First-principles data

* CrAu8Ag2 (P-1), (100) surface, 9.8 Å film: r²SCAN (remark: not the ground state) vacuum work function 4.85 eV
* ScTi4Ir5 (P4/mmm), (110) surface, 4.2 Å film: HSE06 vacuum work function 4.24 eV
* AgIn3La2(11-20) surface (No. 156), film 9.8 angstroms in thickness: r²SCAN vacuum work function 3.67 eV
* In3Te(110) surface (No. 123), film 5.6 angstroms in thickness: HSE06 vacuum work function 4.02 eV
* InPt2Sc, (110)-oriented film, ~7 Å thick: LDA vacuum work function 4.39 eV
* Cu4Ni2Y(101) surface (No. 139), film 7.6 angstroms in thickness: HSE06 vacuum work function 4.42 eV
* AgPt5(110) surface (No. 123), film 9.8 angstroms in thickness: PBEsol vacuum work function 5.55 eV
* BiO2(001) surface (No. 15), film 9.3 angstroms in thickness: vdW-DF2 vacuum work function 6.82 eV
* Ca4La(11-20) surface (No. 166), film 7.6 angstroms in thickness: HSE06 vacuum work function 2.81 eV
* Au3Pt(110) surface (No. 123), film 6.1 angstroms in thickness: TM vacuum work function 5.35 eV
* Fe4Ge2Lu, (100)-oriented film, ~10 Å thick: r²SCAN (remark: doubtful) vacuum work function 4.55 eV
* BaIr8P4(110) surface (No. 87), film 14.6 angstroms in thickness: LDA vacuum work function 5.32 eV